Computed values

[LDA] tetragonal Ag7Al [I4/mmm], (100) face, 10.1 Å film (remark: doubtful: it includes the strain energy of another functional's geometry): surface energy = 1.45 J/m²
[HSE06] orthorhombic BaSrGe3 [Cmcm], (001) face, 10.5 Å film: calculated band gap = 0.00 eV
[PBEsol+DMFT] tetragonal Pd4Ni [I4/mmm], (001) face, 9.3 Å film: largest lasting moment of a d shell in the paramagnet = 0.714 μB, largest instantaneous moment of a d shell = 1.085 μB, mass enhancement of the quasiparticles = 1.639
[HSE06] hexagonal Sr3CoC3N3 [P63/m], (0001) face, 5.3 Å film: electron affinity = 1.66 eV